Calculated properties

* Ruddlesden-Popper phase Sr₅Ti₄O₁₃ with 2 La-for-Sr and 2 Na-for-Sr substitutions per 2 formula units, lowest arrangement found, stress-free, space group P1, the ideal Ruddlesden-Popper cell's axes a ≤ b: r2SCAN+rVV10 (remark: this method missed its lab check; its symmetry isn't settled; its force constants are noisier than usual) soft-mode frequency along a -20 cm-1, soft-mode frequency along b -20 cm-1, soft-mode frequency along c -20 cm-1, soft-mode share of the ionic permittivity along a 0.25, soft-mode share of the ionic permittivity along b 0.21, soft-mode share of the ionic permittivity along c 0.21
* WF₆ adsorbed on low-quartz SiO₂(101̄0) with 7.6 vicinal silanols per nm², coverage 0.76 per nm², intact: r2SCAN+rVV10 deformation energy of the surface 0.01 eV, deformation energy of the adsorbate 0.00 eV, interaction energy of the deformed adsorbate and surface -0.39 eV, nonlocal dispersion term of the adsorption energy -0.23 eV
* Mg-doped tetragonal (P42/nmc) ZrO₂ with Mg on 6.25% of cation sites and compensating vacancies on 3.12% of O sites, clamped to the polar phase's (111) plane at 0% biaxial strain, in its own lowest orientation, one quasi-random Zr30Mg2O62 cell: DFT-r2SCAN (remark: the same calculation in r2SCAN+rVV10 missed its lab check) energy relative to the polar Pca21 film -7.1 meV per formula unit
* rhombohedral barium titanium oxide (R3m), Ni_Ba center: DFT-HSE06 (remark: this method missed its lab check on levels) zero phonon line (electron capture at charge +1) 2.75 eV, relaxation energy (electron capture at charge +1) 1.48 eV, mean phonon energy (electron capture at charge +1) 70 meV, lower bound on the Huang Rhys factor (electron capture at charge +1) 21.0, classical barrier to nonradiative capture (electron capture at charge +1) 0.27 eV, emission peak if radiative (electron capture at charge +1) 1.27 eV
* amorphous In-Ga-Zn oxide (In:Ga:Zn = 3:1:1), O atom (bonded to 1 In, 2 Ga and 1 Zn; 2.80 Å from the defect) at an O vacancy (charge 0; the missing O was bonded to 2 In, 1 Ga and 1 Zn; nearest metals Ga at 1.4 Å, In at 2.0 Å, In at 2.2 Å, Zn at 2.6 Å and Ga at 3.2 Å): DFT-r2SCAN (remark: not checked against measurements; a learned potential made the glass; it may ionize in a larger cell; with the core hole its sign may differ) initial-state O 1s binding-energy shift (relative to its element's mean in the defect-free film) 0.11 eV, initial-state O 1s binding-energy shift (relative to the same atom without the defect) -0.11 eV
* RuCl₂(CO)₂ + H₂O → RuH(OH)Cl₂(CO)₂ (gas phase, oxidative addition): CCSD(T)//ωB97X-D3(BJ) (remark: the same calculation in ωB97M-V missed its lab check on transition metals' reaction enthalpies) reaction enthalpy at 298 K 82.8 kJ/mol
* one hydrogen atom on suspended monolayer 1H-MoS₂ with a single top-side sulfur vacancy: transition-state theory on HSE06-D3(BJ) on r2SCAN+rVV10 geometries (remark: not checked against measurements; rough, by a factor of ten or more; no tunnelling) log10 of the rate of crossing the barrier through the sheet in s⁻¹ (from where it lands from above, 25 °C) -22.5, log10 of the rate of crossing the barrier through the sheet in s⁻¹ (from where it lands from above, 400 °C) -2.7
* aqueous [Hf(C₇H₄O₃)(OH)₂(H₂O)₃] complex, distorted capped trigonal prismatic, singlet, ligand bound by 1 carboxyl O and 1 phenolic O; ligand, in any protonation state: salicylate: B3LYP-D4/C-PCM with no outer waters highest harmonic wavenumber 3833 cm-1
* cleavage of the Ge-H bond of Ge(GeH₃)₃-H (a cluster model of germanium) by OH⁻ with N(CH₃)₄⁺ in aqueous solution, 3 further explicit waters, etchant at 1 mol/L, its parts already together, direct path with no adduct: ωB97M-V/SMD//B3LYP-D4 (remark: this method missed its lab check; ωB97M-V's barriers for Ge and SiGe are far above those from measured etch rates) gas-phase electronic part of the Gibbs energy barrier at 25 °C 29.9 kJ/mol, continuum solvation part of the Gibbs energy barrier at 25 °C 32.0 kJ/mol, zero-point part of the Gibbs energy barrier at 25 °C -5.8 kJ/mol, thermal enthalpy part of the Gibbs energy barrier at 25 °C 0.3 kJ/mol, entropic (-TΔS) part of the Gibbs energy barrier at 25 °C 57.5 kJ/mol
* diffusion of the interstitial B along the Σ9 (221)[1-10] symmetric tilt grain boundary in CsCl-type NiAl: DFT-r2SCAN (remark: not checked against measurements; some host atoms leave their sites in the lowest form) migration barrier (along [1-10]) 0.79 eV, migration barrier (along [11-4]) 1.22 eV, migration barrier in the easiest direction minus the bulk's 0.54 eV, migration barrier in the easiest direction minus the bulk's, plus the segregation energy -1.43 eV
* binding of C₃H₂O₄²⁻ to [Ru(C₃H₂O₄)(H₂O)₄] in water to give [Ru(C₃H₂O₄)₂(H₂O)₂]²⁻ and 2 H₂O, ligand, in any protonation state: malonate: PBE0-D3(BJ)/SMD//B3LYP-D4 with 12 explicit outer waters (remark: the same calculation in ωB97M-V/SMD missed its lab check; the method's mean absolute error on like measurements is 3.3 log units) log10 of the binding constant at 25 °C 3.8
* diffusion of W along the fcc Rh Σ5 (210)[001] symmetric tilt GB: RPBE (remark: the same calculation in r2SCAN missed its lab check) energy of the substitutional W above the most stable state of W there 0.00 eV, energy of the pair of substitutional W and a vacancy on Rh sites above the most stable state of W there 0.95 eV, energy of the W interstitial or interstitialcy above the most stable state of W there 1.05 eV
* titanium disilicide (TiSi₂) (Fddd), bound Ar–vacancy pair, with the vacancy on the Ti site,: RPBE on rescaled r2SCAN geometries (remark: not checked against measurements; the small cell strains the interstitial, raising its energy) log10 of the vacancies per host atom needed to trap half of the Ar (100 °C) -40.6, log10 of the vacancies per host atom needed to trap half of the Ar (400 °C) -22.8, log10 of the vacancies per host atom needed to trap half of the Ar (800 °C) -14.6
* the reaction Ru(dmpd)2* → Ru(dmpd)* + dmpd* on Ru(0001), dmpd: 2,4-dimethylpentadienyl: rev-vdW-DF2 (remark: this method puts whole depositions too far uphill) reaction energy (each species adsorbed separately) -3.02 eV
* fivefold site of ScF₃(100), ligand transfer F* + TiCl4 → Cl* + TiFCl3, which hands Cl to a top Sc atom (originally bonded to 5 F; already with 2 Cl in place of as many F), 1.62 nm² cell: ωB97M-V//r2SCAN+rVV10 (remark: not checked against measurements) adsorption energy before reaction (negative if bound) -1.27 eV
* aluminium nitride (AlN), Be_Al-Ge_Al, charge +1, spin 1/2, about C1 symmetry, nucleus: Al with 4 N at 1.86 to 1.90 Å, 1.89 Å from the atom with the most spin: PBEsol on HSE06 geometries quadrupole coupling eQVzz/h of ²⁷Al 4.44 MHz, net spin on the atom (in its Voronoi cell) 0.000 electrons